Calculated properties

Compound  Symmetry  Theory  Shear modulus μ [GPa]  Young's modulus E [GPa]  Poisson ratio  ρ [g/cm^3]  Bulk modulus [GPa]  A<sub>U</sub>
Hf2SbAs  P63/mmc  r2SCAN  64.7  165  0.27  10.6  121  1.2
Sr2NiRh4Sb3  P-4m2  r2SCAN  34.5  93.5  0.36  8.07  108  0.33
Zr2MoAg  P4/mmm  r2SCAN  33.5  92.3  0.38  8.24  122  0.42
Cs<sub>3</sub>PO<sub>4</sub> (cesium phosphate)  Pnma, orthorhombic  r2SCAN  13.2  34.7  0.32  4.63  31.2  0.28
PaAs<sub>2</sub>  P4/nmm, tetragonal  r2SCAN  62.9  160  0.27  9.65  115  0.13
NaZr<sub>2</sub>AsTe<sub>2</sub>  R-3m, rhombohedral  r2SCAN+rVV10  34.4  86.6  0.26  5.95  59.1  0.06
InPSe3S  P1  r2SCAN+rVV10  13.2  33.6  0.27  4.28  24.0  2.2
LaScCu2Ge2  P-3m1  r2SCAN  60.1  149  0.24  6.66  94.5  0.49
Sc<sub>2</sub>Ni<sub>6</sub>P<sub>5</sub>  I4/mmm, tetragonal  r2SCAN  77.5  203  0.31  6.03  175  0.33
TiSnO4  I-4m2  r2SCAN  51.6  142  0.37  5.06  185  0.98
PdCu<sub>3</sub>Ga<sub>8</sub>  Pm-3m, cubic  r2SCAN  31.9  86.1  0.35  7.30  96.1  0.88
CaCo<sub>2</sub>Ge<sub>2</sub>  I4/mmm, tetragonal  r2SCAN  68.1  162  0.19  6.29  86.4  0.14
FeBi2  I4/mcm  r2SCAN  19.1  52.2  0.37  11  66.3  0.21
ordered Hf<sub>2.5</sub>Zr<sub>0.5</sub>N<sub>2</sub>  C2/m, monoclinic  r2SCAN  109  279  0.28  12.3  211  0.41
BaMn<sub>2</sub>Al<sub>9</sub>  P6/mmm, hexagonal  r2SCAN  54.4  130  0.20  3.61  71.5  0.16
Ag2MnAlTe4  I-4  r2SCAN+rVV10  8.7  24.5  0.41  5.53  47.4  1.2
Ti<sub>3</sub>Ni<sub>3</sub>Ge<sub>2</sub>Si  P-62m, hexagonal  r2SCAN  93.9  239  0.27  6.78  177  0.25
SrAgCrTe<sub>3</sub>  P2<sub>1</sub>/m, monoclinic  r2SCAN+rVV10  18.1  47.5  0.31  6.41  39.5  3.5
Sr(BF4)2  C2/m  r2SCAN  12.8  34.8  0.35  3.33  36.2  9.0
TmMgSn  I4/mmm, tetragonal  r2SCAN  42.7  105  0.23  7.00  64.0  0.63
SbO<sub>2</sub>F  Pnna, orthorhombic  r2SCAN  28.7  74.5  0.30  5.10  50.9  3.2
LiAgGa<sub>2</sub>Se<sub>4</sub>  I-4, tetragonal  r2SCAN  19.0  50.3  0.32  4.91  47.2  0.85
Cr<sub>8</sub>Fe  I4/mmm, tetragonal  r2SCAN  122  272  0.11  6.87  117  0.05
GaHfSe  P4/nmm  r2SCAN  54.4  141  0.30  9.60  114  3.0